[PBE] CdHgZn2S4 in Cm, #8: bulk modulus = 58 GPa
[r2SCAN] CsKSnF6 in P3m1, #156: computed smallest direct gap = 6.449 eV
[PBEsol] α-GeTe in R3m, #160, +1.2% uniaxial strain parallel to [0001]: energy relative to the unstrained cell = 0.504 meV/atom, uniaxial stress, positive in tension = 0.554 GPa
[MACE-MPA-0 (machine-learned potential)] kesterite Cu2ZnGeTe4, +1.6% equibiaxial strain in (001): energy relative to the unstrained cell = 2.215 meV/atom, mean in-plane stress, positive in tension = 0.788 GPa
[PBE+D3(BJ)] ordered Si0.5Ge2.5N4 in Pm, #6 (remark: doubtful: it includes the strain energy of another functional's geometry): formation energy = -0.30 eV per atom
[PBE] Sb2Al2P3As in Amm2, #38: formation energy = 0.00 eV per atom
[PBE] Hf2TiSe3Te3, freestanding sheet, +1.5% equibiaxial in-plane strain: energy relative to the unstrained cell = 3.238 meV/atom, mean in-plane stress, positive in tension = 0.879 N/m
[PBEsol] ScMn2AlAs in I4mm, spins alternating (100) planes: volume = 15.3 Å³ per atom
[PBEsol] cubic perovskite KMnF3 in Pm-3m, -1% biaxial strain in the (001) plane: largest spin moment on one atom = 4.360 μB, energy relative to the unstrained cell = 1.558 meV/atom, mean in-plane stress, positive in tension = -1.454 GPa [measured: unstrained KMnF3 (perovskite, Pm-3m): ordered moment 5.1 μB (for Mn, neutron diffraction)]
[PBE] Hf2ZrTiSi4 in Pm, -1.6% biaxial strain in the (010) plane: volume = 16.5 Å³ per atom
[PBE+rVV10L] TaCrN2 in P-6 (remark: doubtful: it includes the strain energy of another functional's geometry): formation energy = -0.70 eV per atom
[WC] rutile HfO2: formation energy = -3.51 eV per atom [measured: HfO2 (phase not stated): formation enthalpy -271 kcal/mol (298 K)]
[r2SCAN] MnSe in R-3m, #166, +1.5% equibiaxial strain in (0001): largest spin moment on one atom = 4.317 μB
[PBEsol] NbO2 in Fm-3m, #225, at 6 GPa: density of states within about 0.2 eV of the Fermi level = 1.107 states/eV per atom, mean Fermi velocity = 2.012 10⁵ m/s
[WC] Si3Ge2Sn in P3m1, #156: volume = 23.1 Å³ per atom
[PBEsol] LaScO3 in P-3m1, #164: density = 5.730 g/cm³, mean distance to the nearest neighbour = 2.215 Å, lattice constant a = 3.680 Å, lattice constant c = 11.46 Å, mean distance from the Sc site to its 4 nearest neighbours = 2.135 Å [measured: LaScO3 (perovskite, Pnma): density 5.786 g/cm³ (from unit-cell volume)]
[MACE-MPA-0 (machine-learned potential)] ZnGa2GeO6 in I4/m, #87: volume = 11.3 Å³ per atom
[PBE] BaMgTe2O7 in Ama2, -1.5% uniaxial strain along [100]: computed smallest direct gap = 1.998 eV
[PBE] Li2Ga in P6_3/mmc, #194: resistivity times mean free path, ρλ (along c) = 9.264 10⁻¹⁶ Ω m²
[CHGNet 0.3.0 (machine-learned potential)] SnGe2Se2Te in P3m1, #156, +0.75% uniaxial strain parallel to [11-20] (remark: doubtful: it relaxed to a cell whose proportions differ from the given one's by over 8%): volume = 27.0 Å³ per atom
[PBEsol] ordered Hf0.5Zr0.5O2 in C2/m, #12: lattice constant a = 11.83 Å, lattice constant b = 3.566 Å, lattice constant c = 6.177 Å, density = 8.638 g/cm³, mean distance to the nearest neighbour = 2.174 Å, β of the conventional cell = 100.0 °
[PBE] KLiTa2O6 in R3: volume = 12.7 Å³ per atom
[HSE06] Ga2AsBi in P-4m2, -1.5% biaxial strain in the (110) plane: computed smallest direct gap = 0.208 eV
[WC] InGaAl2O6 in R3, #146 (remark: doubtful: it includes the strain energy of another functional's geometry): formation energy = -2.43 eV per atom